## Cd1 Ir1 Sr2 (Cm), +2.25% biaxial strain in (001), no Poisson relaxation
MACE-MPA-0 (machine-learned potential) results
frequency of the lowest Γ-point optical mode (negative values denote imaginary frequencies): 68.57 cm-1

## P3 Pb1 Sb1 Sn2 Zn1 (P1)
PET-OMAD-S (machine-learned potential) results
frequency of the lowest Γ-point optical mode (negative values denote imaginary frequencies): 47.50 cm-1

## Cd1 S1 Se1 Zn1 (P3m1), -1.6% (0001) biaxial strain
HSE06 results
frequency of the lowest Γ-point optical mode (negative values denote imaginary frequencies): 26.80 cm-1

## Ca6PtAg (Amm2), +1.5% uniaxial strain along [010]
PET-OMAD-S (machine-learned potential) results
frequency of the lowest Γ-point optical mode (negative values denote imaginary frequencies): 54.58 cm-1

## Be2 Cd1 S5 Zn2 (R3m), +1% (11-20) biaxial strain
HSE06 results
frequency of the lowest Γ-point optical mode (negative values denote imaginary frequencies): 45.04 cm-1

## ordered Hf0.5Ti0.5O2 (I41md)
r2SCAN+D3(BJ)-ATM results
frequency of the lowest Γ-point optical mode (negative values denote imaginary frequencies): 71.34 cm-1
mean clamped-ion dielectric constant: 5.570
directionally averaged long-wavelength refractive index: 2.360
optical anisotropy Δn (n_e − n_o): 0.153
experimental value: Hf0.5Ti0.5O2 (orthorhombic, Pbcn): refractive index = 2.08 (film, at 550 nm, as deposited, XPS Hf:Ti 0.48:0.52)

## scheelite-type yttrium vanadate
HSEsol results
frequency of the lowest Γ-point optical mode (negative values denote imaginary frequencies): 155.8 cm-1

## PbSe2 (lead diselenide) (I4/mcm), +1.5% biaxial strain in (001), no Poisson relaxation
PET-MAD-S 1.6 (machine-learned potential) results
frequency of the lowest Γ-point optical mode (negative values denote imaginary frequencies): -37.02 cm-1